First-principles data

Compound, Space group, System, Method, Remark, Work function Φ [eV]
Ti3C2O (010) surface, C2/m, 4.5 Å film, DFT (LDA), -, 3.65
Pd2Au6Al, -, "thin (100)-oriented layer, about 14 Å thick (on the ordered crystal's own axes)", HISS+SOC, doubtful, 5.03
Ta5Pd (101) surface, P4/mmm, 12.4 Å film, DFT (LDA), -, 3.43
mitrofanovite Pt3Te4 (11-20) surface, R-3m, 4.0 Å film, MS-B86bl, -, 4.61
Zr2Co2Sn, -, "thin (100)-oriented layer, about 11 Å thick (on the ordered crystal's own axes), with Mn for the outermost Co", hybrid DFT (HSE06), doubtful, 3.93
RuIn3 (100) surface, Pnma, 7.3 Å film, hybrid DFT (HSE06), doubtful, 3.98
Co2NiSi3, -, "thin (11-20)-oriented layer, about 8 Å thick ({110} on the underlying cubic axes), with Pd for the outermost Co", hybrid DFT (HSE06), -, 4.87
SrIrIn2 (001) surface, Cmcm, 16.1 Å film, DFT (r2SCAN), -, 3.79
Au3Cu2 (110) surface, I4/mmm, 8.0 Å film, DFT (r2SCAN), -, 4.97
Pt2Sn5, -, "thin (10-11)-oriented layer, about 8 Å thick, with Ga for the outermost Sn", SG4, -, 4.06
Au2Ag2SnBi (100) surface, I4mm, 8.3 Å film, DFT (LDA), -, 4.54
HfZrS2Te2, -, "substitutional Sb impurity at the Te site (SbTe) in a sheet, 8.33% Sb", r2SCAN+rVV10, doubtful, 5.41
NbPtCu (11-20) surface, P-6m2, 8.6 Å film, DFT (PBEsol), -, 4.80
Ti3Zn2O, -, "thin (001)-oriented layer, about 8 Å thick (on the ordered crystal's own axes)", TASK, -, 3.23
SnPtGe (110) surface, F-43m, 8.8 Å film, hybrid DFT (HSE06), doubtful, 4.58
MnO2, -, "(001) film, about 10 Å thick, with Se for the outermost O", hybrid DFT (HSE06), -, 5.91
IrZn8 (100) surface, I4/mmm, 4.1 Å film, DFT (r2SCAN), -, 4.06
Zr5S2 (001) surface, C2/c, 12.7 Å film, DFT (LDA), -, 3.81
HfTiV2O8 (010) surface, Cmmm, 9.9 Å film, DFT (PBEsol), -, 5.03
MgZrNi2, -, "(010) film, about 10 Å thick (on the ordered crystal's own axes), with Cd for the outermost Mg", DFT (LDA), -, 4.17
Hf2AlB6 (10-10) surface, P6/mmm, 13.9 Å film, DFT (r2SCAN), -, 4.32
Mg2In7, P-31m, "(0001) surface, 14.4 Å film", DFT (PBEsol), -, 4.07
ordered TiTa0.5Nb1.5 (010) surface, P-1, 10.7 Å film, DFT (r2SCAN), -, 3.68
WRuNi2 (100) surface, I-4m2, 7.4 Å film, HSE03, -, 4.65
CaMg5Ag2 (100) surface, Immm, 7.2 Å film, hybrid DFT (HSE06), -, 3.35
Ir2CoZn (110) surface, P4mm, 3.8 Å film, DFT (r2SCAN), doubtful, 4.89
MnAl5 (10-10) surface, P-62m, 8.1 Å film, DFT (r2SCAN), -, 3.74
SrNiSi2 (10-10) surface, R-3m, 6.7 Å film, DFT (r2SCAN), -, 3.58
CN (010) surface, Pnnm, 15.8 Å film, DFT (PBEsol), doubtful, 4.17
AgAuCl4, -, "Mg substituting for Ag in a sheet, 1 in 6", WC, -, 5.99
Zr3Pd5, P4/mmm, "(110) surface, 7.3 Å film", DFT (PBEsol), -, 4.17
CaFePN (100) surface, P4/nmm, 3.6 Å film, DFT (r2SCAN), doubtful, 3.49